Computed values

When CaF2-type cobalt disilicide (-1% uniaxial strain along [111]) is calculated with SevenNet-0 (machine-learned potential), the strain energy per atom is 0.294 meV per atom and the tension-positive uniaxial stress is -0.790 GPa.
We ran MACE-MPA-0 (machine-learned potential) on orthorhombic NbMnIrNi [Pmm2] (+1% uniaxial strain along [100]) and found that its strain energy per atom is 0.802 meV per atom and its tension-positive uniaxial stress is 1.752 GPa.
When ScAlO3 [C2/m] (+1.5% biaxial strain in the (001) plane) is calculated with DFT-LDA, the strain energy per atom is 4.628 meV per atom and the mean biaxial stress (tension positive) is 5.122 GPa.
We ran r2SCAN meta-GGA on trigonal Pb<sub>3</sub>Se<sub>2</sub>Te [P-3m1] (+1.5% biaxial strain in the (0001) plane) and found that its strain energy per atom is 2.964 meV per atom and its mean biaxial stress (tension positive) is 1.032 GPa.
We ran SevenNet-0 (machine-learned potential) on open-framework elemental silicon (Si24) (+3% biaxial strain in the (100) plane, other dimensions held) and found that its strain energy per atom is 18.71 meV per atom and its mean biaxial stress (tension positive) is 4.212 GPa.
When hexagonal close-packed zinc metal (-2% uniaxial strain along [0001]) is calculated with PET-OMat-S (machine-learned potential), the strain energy per atom is 0.234 meV per atom and the tension-positive uniaxial stress is -0.201 GPa.
We ran DFT (PBEsol) on trigonal In<sub>6</sub>P<sub>3</sub>As<sub>2</sub>Sb [P3m1] (-1.5% biaxial strain in the (0001) plane) and found that its strain energy per atom is 4.712 meV per atom and its mean biaxial stress (tension positive) is -1.834 GPa.
When CoNi3Si8 [Pm-3m] (+0.75% biaxial strain in the (001) plane) is calculated with DFT (PBEsol), the strain energy per atom is 1.021 meV per atom and the mean biaxial stress (tension positive) is 1.745 GPa.
When MoSiC2 [P3m1] (+1.5% biaxial strain in the (0001) plane) is calculated with PET-OMat-S (machine-learned potential), the strain energy per atom is 5.506 meV per atom and the mean biaxial stress (tension positive) is 4.829 GPa.
When rhombohedral ordered LiTa<sub>0.5</sub>Nb<sub>0.5</sub>O<sub>3</sub> [R-3] (+0.8% uniaxial strain along [0001]) is calculated with MACE-MPA-0 (machine-learned potential), the strain energy per atom is 0.437 meV per atom and the tension-positive uniaxial stress is 1.581 GPa.
When orthorhombic ordered Si<sub>0.5</sub>Ge<sub>0.5</sub> [Pmma] (-1% biaxial strain in the (100) plane) is calculated with DFT (PBEsol), the strain energy per atom is 2.647 meV per atom.
When Ag4CuAl5 [P-6m2] (-2.25% uniaxial strain along [0001], other dimensions held) is calculated with EAM (force field) (remark: doubtful: it relaxed to a cell whose proportions differ from the given one's by over 8%), the strain energy per atom is 4.221 meV per atom and the tension-positive uniaxial stress is -3.791 GPa.